Q: What does HSE06 give for Mo on Zr's site in monoclinic ZrO2 (space group P21/c) (charge 0, spin 1, about C1 symmetry, nucleus: Zr with 7 O at 2.05 to 2.28 Å, 3.43 Å from the atom with the most spin) (remark: hardly checked against measurements for such a metal; the isotropic part is numerically unsure by about 3 MHz; the isotropic part lacks core polarization)?
A: The ⁹¹Zr isotropic hyperfine coupling constant is -4.81 MHz.

Q: What does HSE06 give for a tungsten-for-hafnium substitution neighboring a missing hafnium atom in ordered Hf0.5Zr0.5O2 (space group #7) (polar orthorhombic phase, Hf and Zr in alternate (001) planes, charge -1, spin 1/2, about C1 symmetry, nucleus: Zr with 7 O at 2.03 to 2.30 Å, 4.17 Å from the atom with the most spin) (remark: this charge is never the stable one; the isotropic part is numerically unsure by about 3 MHz; the isotropic part lacks core polarization)?
A: The ⁹¹Zr isotropic hyperfine coupling constant is -15.0 MHz.